With r2SCAN+rVV10, we obtain for Cu3TeS (P21/m) an EFG tensor eigenvalue Vzz for Te of -15.9 ×10²¹ V/m², an EFG asymmetry (Te) of 0.05, an EFG tensor eigenvalue Vzz for S of -0.77 ×10²¹ V/m², an EFG asymmetry (S) of 0.86, an abs(CQ) for S of 1.30 MHz and a highest pure quadrupole resonance frequency of sulfur of 0.724 MHz.
Calculations on CaZnSbF (P4/nmm) with r2SCAN meta-GGA yield an EFG tensor eigenvalue Vzz for Ca of 1.72 ×10²¹ V/m², an EFG asymmetry (Ca) of 0.00, an abs(CQ) for Ca of 1.70 MHz, a highest pure quadrupole resonance frequency of calcium of 0.363 MHz, an EFG tensor eigenvalue Vzz for Zn of -1.10 ×10²¹ V/m² and an EFG asymmetry (Zn) of 0.00.
Calculations on CsPbDyI6 (P312) with r2SCAN+rVV10 yield an EFG tensor eigenvalue Vzz for I of -15.9 ×10²¹ V/m², an EFG asymmetry (I) of 0.49, an abs(CQ) for I of 265 MHz and a highest pure quadrupole resonance frequency of iodine of 76.1 MHz.
Calculations on HoCoSi2 (Cmcm) with r2SCAN meta-GGA yield an EFG tensor eigenvalue Vzz for Co of -0.64 ×10²¹ V/m², an EFG asymmetry (Co) of 0.49, an abs(CQ) for Co of 6.47 MHz and a highest pure quadrupole resonance frequency of cobalt of 1.35 MHz.
With r2SCAN meta-GGA, we obtain for KNaReH9 (Pnma) an EFG tensor eigenvalue Vzz for K of 0.52 ×10²¹ V/m², an EFG asymmetry (K) of 0.59, an abs(CQ) for K of 0.759 MHz, a highest pure quadrupole resonance frequency of potassium of 0.401 MHz, an EFG tensor eigenvalue Vzz for Na of -0.25 ×10²¹ V/m² and an EFG asymmetry (Na) of 0.32.
Calculations on Lu3Ru2Cu (P4/mmm) with r2SCAN meta-GGA yield an EFG tensor eigenvalue Vzz for Ru of 2.94 ×10²¹ V/m², an EFG asymmetry (Ru) of 0.00, an abs(CQ) for Ru of 32.7 MHz, a highest pure quadrupole resonance frequency of ruthenium of 9.82 MHz, an EFG tensor eigenvalue Vzz for Cu of -3.11 ×10²¹ V/m² and an EFG asymmetry (Cu) of 0.00.
With r2SCAN meta-GGA, we obtain for ScIr2Sn2 (Pmmn) an EFG tensor eigenvalue Vzz for Sc of 3.16 ×10²¹ V/m², an EFG asymmetry (Sc) of 0.60, an abs(CQ) for Sc of 16.8 MHz and a highest pure quadrupole resonance frequency of scandium of 3.47 MHz.
Calculations on LaYMn2Si4 (Pm) with r2SCAN meta-GGA yield an EFG tensor eigenvalue Vzz for La of 4.37 ×10²¹ V/m², an EFG asymmetry (La) of 0.97, an abs(CQ) for La of 21.8 MHz, a highest pure quadrupole resonance frequency of lanthanum of 4.19 MHz, an EFG tensor eigenvalue Vzz for Y of 2.44 ×10²¹ V/m² and an EFG asymmetry (Y) of 0.28.
With r2SCAN meta-GGA, we obtain for Hf3Co2Ru (P4/mmm) an EFG tensor eigenvalue Vzz for Co of -0.10 ×10²¹ V/m², an EFG asymmetry (Co) of 0.00, an abs(CQ) for Co of 1.03 MHz and a highest pure quadrupole resonance frequency of cobalt of 0.220 MHz.
Calculations on Cs4Ag3SrF12 (Im-3m) with r2SCAN meta-GGA yield an EFG tensor eigenvalue Vzz for Cs of 5.33 ×10²¹ V/m², an EFG asymmetry (Cs) of 0.00, an abs(CQ) for Cs of 0.442 MHz, a highest pure quadrupole resonance frequency of cesium of 0.095 MHz, an EFG tensor eigenvalue Vzz for Ag of 4.04 ×10²¹ V/m² and an EFG asymmetry (Ag) of 0.00.
With r2SCAN+rVV10, we obtain for NaTe6 (C2/c) an EFG tensor eigenvalue Vzz for Na of -0.46 ×10²¹ V/m², an EFG asymmetry (Na) of 0.11, an abs(CQ) for Na of 1.17 MHz and a highest pure quadrupole resonance frequency of sodium of 0.585 MHz.
Calculations on BaPd3Sn2 (P6/mmm) with r2SCAN meta-GGA yield an EFG tensor eigenvalue Vzz for Ba of 13.9 ×10²¹ V/m², an EFG asymmetry (Ba) of 0.00, an abs(CQ) for Ba of 79.3 MHz, a highest pure quadrupole resonance frequency of barium of 39.7 MHz, an EFG tensor eigenvalue Vzz for Pd of 3.32 ×10²¹ V/m² and an EFG asymmetry (Pd) of 0.21.
Calculations on Sc2Zn3Ga3 (Pmmm) with r2SCAN meta-GGA yield an EFG tensor eigenvalue Vzz for Sc of 0.25 ×10²¹ V/m², an EFG asymmetry (Sc) of 0.49, an abs(CQ) for Sc of 1.35 MHz and a highest pure quadrupole resonance frequency of scandium of 0.283 MHz.
With r2SCAN meta-GGA, we obtain for Y2InN (R-3m) an EFG tensor eigenvalue Vzz for N of 0.11 ×10²¹ V/m², an EFG asymmetry (N) of 0.00, an abs(CQ) for N of 0.054 MHz and a highest pure quadrupole resonance frequency of nitrogen of 0.041 MHz.
With r2SCAN meta-GGA, we obtain for SrIrPdSn2 (P4/nmm) an EFG tensor eigenvalue Vzz for Sr of 1.76 ×10²¹ V/m², an EFG asymmetry (Sr) of 0.00, an abs(CQ) for Sr of 12.9 MHz, a highest pure quadrupole resonance frequency of strontium of 2.16 MHz, an EFG tensor eigenvalue Vzz for Pd of 7.94 ×10²¹ V/m² and an EFG asymmetry (Pd) of 0.00.
With r2SCAN meta-GGA, we obtain for Ba5Zn4Ga (P4/mmm) an EFG tensor eigenvalue Vzz for Ga of -2.69 ×10²¹ V/m², an EFG asymmetry (Ga) of 0.00, an abs(CQ) for Ga of 11.1 MHz and a highest pure quadrupole resonance frequency of gallium of 5.57 MHz.
With r2SCAN meta-GGA, we obtain for CaNi6Sn6 (Immm) an EFG tensor eigenvalue Vzz for Ca of -1.11 ×10²¹ V/m², an EFG asymmetry (Ca) of 0.21, an abs(CQ) for Ca of 1.09 MHz and a highest pure quadrupole resonance frequency of calcium of 0.233 MHz.
Calculations on Tl2AgAlCl6 (P-3m1) with r2SCAN+rVV10 yield an EFG tensor eigenvalue Vzz for Tl of 1.07 ×10²¹ V/m², an EFG asymmetry (Tl) of 0.00, an EFG tensor eigenvalue Vzz for Ag of -3.05 ×10²¹ V/m², an EFG asymmetry (Ag) of 0.00, an EFG tensor eigenvalue Vzz for Al of 0.10 ×10²¹ V/m² and an EFG asymmetry (Al) of 0.00.
With r2SCAN meta-GGA, we obtain for Sr3Nb2O8 (R-3m) an EFG tensor eigenvalue Vzz for Nb of 0.42 ×10²¹ V/m², an EFG asymmetry (Nb) of 0.00, an abs(CQ) for Nb of 3.26 MHz and a highest pure quadrupole resonance frequency of niobium of 0.543 MHz.
Calculations on In3Ga2F9 (R-3c) with r2SCAN meta-GGA yield an EFG tensor eigenvalue Vzz for In of -4.90 ×10²¹ V/m², an EFG asymmetry (In) of 0.99, an abs(CQ) for In of 91.5 MHz, a highest pure quadrupole resonance frequency of indium of 14.0 MHz, an EFG tensor eigenvalue Vzz for Ga of 1.47 ×10²¹ V/m² and an EFG asymmetry (Ga) of 0.00.
Calculations on SrPdZn2 (R3m) with r2SCAN meta-GGA yield an EFG tensor eigenvalue Vzz for Sr of -6.69 ×10²¹ V/m², an EFG asymmetry (Sr) of 0.00, an abs(CQ) for Sr of 49.4 MHz, a highest pure quadrupole resonance frequency of strontium of 8.23 MHz, an EFG tensor eigenvalue Vzz for Pd of 9.57 ×10²¹ V/m² and an EFG asymmetry (Pd) of 0.00.
With r2SCAN meta-GGA, we obtain for La12Si5Bi (Immm) an EFG tensor eigenvalue Vzz for Bi of 23.9 ×10²¹ V/m², an EFG asymmetry (Bi) of 0.03, an abs(CQ) for Bi of 244 MHz and a highest pure quadrupole resonance frequency of bismuth of 40.7 MHz.
With r2SCAN meta-GGA, we obtain for Fr3SeF7 (P4/mbm) an EFG tensor eigenvalue Vzz for Se of -0.66 ×10²¹ V/m² and an EFG asymmetry (Se) of 0.79.
Calculations on Na2ZnSiTe4 (I-42m) with r2SCAN+rVV10 yield an EFG tensor eigenvalue Vzz for Na of 0.34 ×10²¹ V/m², an EFG asymmetry (Na) of 0.70, an abs(CQ) for Na of 0.851 MHz, a highest pure quadrupole resonance frequency of sodium of 0.459 MHz, an EFG tensor eigenvalue Vzz for Zn of -0.86 ×10²¹ V/m² and an EFG asymmetry (Zn) of 0.00.
With r2SCAN meta-GGA, we obtain for La4InSnN (Cmcm) an EFG tensor eigenvalue Vzz for In of -0.25 ×10²¹ V/m², an EFG asymmetry (In) of 0.48, an abs(CQ) for In of 4.59 MHz, a highest pure quadrupole resonance frequency of indium of 0.751 MHz, an EFG tensor eigenvalue Vzz for Sn of -6.98 ×10²¹ V/m² and an EFG asymmetry (Sn) of 0.32.
With r2SCAN meta-GGA, we obtain for Ni3Rh3Ga (R-3) an EFG tensor eigenvalue Vzz for Ni of 1.71 ×10²¹ V/m², an EFG asymmetry (Ni) of 0.99, an abs(CQ) for Ni of 6.70 MHz, a highest pure quadrupole resonance frequency of nickel of 3.85 MHz, an EFG tensor eigenvalue Vzz for Rh of 2.34 ×10²¹ V/m² and an EFG asymmetry (Rh) of 0.05.
With r2SCAN meta-GGA, we obtain for Sc2AlGe2 (P4/mbm) an EFG tensor eigenvalue Vzz for Sc of 1.60 ×10²¹ V/m², an EFG asymmetry (Sc) of 0.42, an abs(CQ) for Sc of 8.52 MHz, a highest pure quadrupole resonance frequency of scandium of 1.79 MHz, an EFG tensor eigenvalue Vzz for Al of -0.68 ×10²¹ V/m² and an EFG asymmetry (Al) of 0.00.
With r2SCAN+rVV10, we obtain for RhIrBi6 (C2/m) an EFG tensor eigenvalue Vzz for Rh of -0.66 ×10²¹ V/m² and an EFG asymmetry (Rh) of 0.19.
Calculations on BiMgGaS4 (Imma) with r2SCAN meta-GGA yield an EFG tensor eigenvalue Vzz for Bi of 4.30 ×10²¹ V/m², an EFG asymmetry (Bi) of 0.68, an abs(CQ) for Bi of 43.9 MHz, a highest pure quadrupole resonance frequency of bismuth of 7.03 MHz, an EFG tensor eigenvalue Vzz for Mg of 0.56 ×10²¹ V/m² and an EFG asymmetry (Mg) of 0.30.
Calculations on Y3Pt3In2Sn (Amm2) with r2SCAN meta-GGA yield an EFG tensor eigenvalue Vzz for In of -5.59 ×10²¹ V/m², an EFG asymmetry (In) of 0.33, an abs(CQ) for In of 104 MHz, a highest pure quadrupole resonance frequency of indium of 17.2 MHz, an EFG tensor eigenvalue Vzz for Sn of -8.27 ×10²¹ V/m² and an EFG asymmetry (Sn) of 0.30.
Calculations on FeOsTe4 (P2/m) with r2SCAN meta-GGA yield an EFG tensor eigenvalue Vzz for Fe of 1.82 ×10²¹ V/m² and an EFG asymmetry (Fe) of 0.58.
Calculations on RbNaPaS3 (P21/m) with r2SCAN+rVV10 yield an EFG tensor eigenvalue Vzz for Rb of -6.28 ×10²¹ V/m², an EFG asymmetry (Rb) of 0.19, an abs(CQ) for Rb of 20.3 MHz, a highest pure quadrupole resonance frequency of rubidium of 10.2 MHz, an EFG tensor eigenvalue Vzz for Na of 0.52 ×10²¹ V/m² and an EFG asymmetry (Na) of 0.57.